Simulation summary

[r2SCAN+SOC] Sc4InBiN2 (11-20) surface in P-6m2, 6.6 Å film: density of states within about 0.2 eV of the Fermi energy = 0.726 states/eV per atom